Computed values

Q: What does r2SCAN give for Ba2Sc2GeO3 [P4/nmm]?
A: The mass per unit volume is 5.03 g/cm³, the atomisation energy per atom is 5.57 eV/atom and the density of states at the Fermi energy is 0.151 per eV per atom.

Task: estimate the r2SCAN result for CuPaO4 [I4/mcm].
Answer: mass per unit volume 8.54 g/cm³, energy relative to competing phases 69 meV/atom and atomisation energy per atom 6.01 eV/atom

Task: estimate the r2SCAN result for CeGdN2 [R-3m].
Answer: mass per unit volume 8.51 g/cm³, energy relative to competing phases 4 meV/atom, atomisation energy per atom 6.13 eV/atom and density of states at the Fermi energy 0.49 per eV per atom

Q: What does r2SCAN give for YAsO4 (yttrium arsenate) [P2_1/c]?
A: The mass per unit volume is 5.10 g/cm³, the energy relative to competing phases is 54 meV/atom and the atomisation energy per atom is 5.59 eV/atom.
Measurements on YAsO4 (chernovite (zircon type), I41/amd) find a density of 4.85 g/cm³.

Task: estimate the r2SCAN result for Li2CaHgAl6Si6O24 [P-3].
Answer: mass per unit volume 3.20 g/cm³, energy relative to competing phases 48 meV/atom and atomisation energy per atom 6.05 eV/atom

Task: estimate the r2SCAN result for Sc2TlB3 [P-6m2].
Answer: mass per unit volume 6.67 g/cm³, atomisation energy per atom 5.46 eV/atom and density of states at the Fermi energy 0.471 per eV per atom

Task: estimate the r2SCAN result for Ti2MoFe [Fm-3m].
Answer: mass per unit volume 7.02 g/cm³, energy relative to competing phases 103 meV/atom, atomisation energy per atom 4.99 eV/atom and density of states at the Fermi energy 1.05 per eV per atom

Q: What does r2SCAN give for Lu15In4TiN20 [R3m]?
A: The mass per unit volume is 10.95 g/cm³, the energy relative to competing phases is 61 meV/atom, the atomisation energy per atom is 5.98 eV/atom and the density of states at the Fermi energy is 0.08 per eV per atom.